First-principles data

At the a mean-field microkinetic model on optB88-vdW//rev-vdW-DF2 (worse than guessing on published processes) level, thermal ALD of Rh on Rh(111) from Rh(EtCp)(chd), then N2O (doses: 10 Pa for 2 s then 100 Pa for 10 s, with 5 s purges, chd: 1,3-cyclohexadiene) (remark: this model missed its lab check; the model has no sink for the precursor's carbon, so any that stays limits growth; self-limited growth, with solid C favoured) shows a net Rh gain per ALD cycle at a substrate temperature of 200 °C of 0.81 atoms/nm².
At the a mean-field microkinetic model on rev-vdW-DF2 (worse than guessing on published processes) level, thermal ALD of RhSi on Si-terminated MnP-type RhSi(011) (axes b < a < c) from Rh(acac)(CO)2, then SiH3CH3 (doses: 10 Pa for 2 s then 100 Pa for 10 s, with 5 s purges, acac: acetylacetonate) (remark: this model missed its lab check; growth from the precursor alone may be false; the precursor already loosens a ligand as it lands; the model has no sink for the precursor's carbon, so any that stays limits growth; no growth of RhSi, with solid C favoured; that may be false, as this functional puts deposition too far uphill) shows a net Rh gain per ALD cycle at a substrate temperature of 100 °C of 0.00 atoms/nm², a net Si gain per ALD cycle at a substrate temperature of 100 °C of 0.00 atoms/nm², a net Rh gain per ALD cycle at a substrate temperature of 200 °C of 0.00 atoms/nm², a net Si gain per ALD cycle at a substrate temperature of 200 °C of 0.00 atoms/nm², a net Rh gain per ALD cycle at a substrate temperature of 300 °C of 0.00 atoms/nm² and a net Si gain per ALD cycle at a substrate temperature of 300 °C of 0.00 atoms/nm².